DFT results

Task: estimate the r2SCAN ΔSCF on r2SCAN+rVV10 geometries result for a surface Mo atom (bonded to 10 Mo, and to Mg of the adsorbate; 0.1 Å below the adsorbate-free surface's top heavy atom; one of 2 alike) beside intact adsorbed MgCp2 on bare Mo(110) slab (at a coverage of 0.89/nm²) (remark: its lab check passed, but had no case like this; partly dissociated, with a bond stretched by over 18%).
Answer: Mo 3d5/2 core-level binding energy (CLBE, Fermi-level reference, aligned to one measured peak) 227.45 eV, Mo 3d5/2 CLS relative to the substrate component -0.44 eV, Mo 3d5/2 initial-state shift vs. the substrate line -0.35 eV and relaxation contribution to the Mo 3d5/2 chemical shift with respect to the substrate peak -0.09 eV